Computed values

formula	symmetry	system	method	remark	result
α-Al2O3	R-3c	vacancy of Al next to interstitial H, charge -1, spin 1/2, about C1 symmetry, nucleus: O with 3 Al at 1.78 to 1.86 Å and 1 H at 2.04 Å, 3.14 Å from the atom with the most spin	DD-PBE0 on HSE06 geometries	-	isotropic ¹⁷O hyperfine constant A_iso -3.01 MHz; uniaxial hyperfine constant b of the oxygen-17 nucleus (A∥ = a + 2b) -2.22 MHz; ¹⁷O NQCC -1.85 MHz; atomic spin population (Voronoi partitioning) 0.011 electrons
alpha-quartz SiO₂	#154	nearest-neighbor F_O–P_Si pair, charge -1, spin 1/2, about C1 symmetry, nucleus: O with 2 Si at 1.60 to 1.67 Å, 3.69 Å from the atom with the most spin	DFT-HSE06	this charge is never the stable one	isotropic ¹⁷O hyperfine constant A_iso -23.1 MHz; uniaxial hyperfine constant b of the oxygen-17 nucleus (A∥ = a + 2b) -5.02 MHz; ¹⁷O NQCC -4.83 MHz; quadrupole asymmetry parameter 0.58; atomic spin population (Voronoi partitioning) 0.034 electrons; integrated s spin density inside the atomic PAW sphere 0.003 electrons
monoclinic HfO2	P21/c	Cr on Hf's site, charge +1, spin 1/2, about C1 symmetry, nucleus: O with 1 Cr at 1.64 Å and 2 Hf at 2.40 to 2.52 Å, 1.64 Å from the atom with the most spin	DFT-HSE06	-	isotropic ¹⁷O hyperfine constant A_iso 14.8 MHz; uniaxial hyperfine constant b of the oxygen-17 nucleus (A∥ = a + 2b) -8.66 MHz; ¹⁷O NQCC 1.21 MHz; quadrupole asymmetry parameter 0.73; atomic spin population (Voronoi partitioning) -0.171 electrons; integrated s spin density inside the atomic PAW sphere -0.003 electrons